Computed values

## bare TiSi₂ (001) substrate (C54 phase), Zr atom (bonded to 4 N, and to Si of the surface) of intact adsorbed Zr(NMe2)4, coverage 0.64 per nm²
r2SCAN on r2SCAN+rVV10 geometries results
remark: the thin slab distorts; the surface is metastable, as it has a lower form; a bond of the surface opens
Bader charge of Zr (ground state): 2.20 e
Bader charge of Zr (with the core hole, counting its charge): 1.84 e
adsorbate's gain of Bader electrons with the core hole (which overstates the charge transfer): 1.09

## pristine Ta(110), surface Ta atom (bonded to 10 Ta, and to O of the adsorbate; 0.1 Å above the adsorbate-free surface's top heavy atom; one of 2 alike) beside reacted OH (split into O (on Ta) and H (on Ta)), coverage 0.81 per nm²
r2SCAN+rVV10 results
remark: other products may be lower
shortest bond length Ta-Ta: 2.79 Å
longest bond length Ta-Ta: 3.47 Å
bond length Ta-O (to the adsorbate): 2.06 Å

## hydroxylated monoclinic HfO2(-111), with 2.3 terminal OH and 2.3 bridging OH per nm², Hf atom (in C6H17HfN3; bonded to 3 N and C, and to 2 O of the surface) of the adsorbed product of the step O-Hf(NMe2)3* + O → O-Hf(NMe2)2(NMeCH2)* + OH (earlier: Hf(NMe2)4 binds at O-H and loses NMe2 as HNMe2), coverage 0.76 per nm²
r2SCAN on r2SCAN+rVV10 geometries results
remark: the product may have lower forms
Bader charge of Hf (ground state): 2.40 e
Bader charge of Hf (with the core hole, counting its charge): 2.41 e
local spin moment of Hf (ground state): 0.07 μB
local spin moment of Hf (with the core hole): 0.16 μB
adsorbate's gain of Bader electrons with the core hole (which overstates the charge transfer): 0.36

## the reaction Cu(acac)* + H* → Cu* + Hacac* on Al/Cu-terminated η2-CuAl(001) (axes b < c < a), Hacac: acetylacetone (enol), acac: acetylacetonate
rev-vdW-DF2 results
remark: this method missed its lab check; the saddle is only one stage's, and another may be higher; DFT didn't follow the whole path
activation barrier from the separately adsorbed reactants: 1.60 eV

## gaseous Ta(OEt)3, name: triethoxotantalum
G0W0@ωB97X-D3(BJ)//ωB97X-D3(BJ) results
remark: not checked against measurements
binding energy of occupied level 13 (counted from the highest, with levels of like energy grouped): 20.4 eV
binding energy of occupied level 14 (counted from the highest, with levels of like energy grouped): 24.0 eV
binding energy of occupied level 15 (counted from the highest, with levels of like energy grouped): 30.3 eV

## O interstitial near the o-Hf₀.₅Zr₀.₅O₂(100)/a-Al₂O₃ interface, 4.7 Å into the orthorhombic Hf0.5Zr0.5O2 from interface 2, bonded to 1 Hf + 2 Zr at charge 0, bonded to 2 Hf + 2 Zr at charge -2
HSE results
remark: one site in one model; the defect moves or rebonds away from this site; its depth differs with its charge; this method missed its lab check
transition level above valence band of orthorhombic Hf0.5Zr0.5O2 (0/-2): 2.31 eV
transition level below conduction band of orthorhombic Hf0.5Zr0.5O2 (0/-2): 3.26 eV
transition level above valence band of amorphous Al2O3 (0/-2): 2.10 eV
transition level below conduction band of amorphous Al2O3 (0/-2): 3.34 eV

## a Ga vacancy near the interface of SiO2 on GaN(1-100), 6.2 Å into the GaN from interface 2, at a site bonded to 4 N
HSE results
remark: one site in one model
net spin moment (charge state -3): 0.00 μB
shortest distance across the vacancy, N-N (charge state -3): 3.43 Å

## step in which adsorbed PtF₆ and adsorbed Si react to give adsorbed PtF₅ and adsorbed SiF on Pt(111)
harmonic transition-state theory on RPBE//rev-vdW-DF2 results
remark: the saddle is only one stage's, and another may be higher; DFT didn't follow the whole path
log10 of the backward rate constant in s⁻¹ (300 °C, per site at unit coverages): -10.4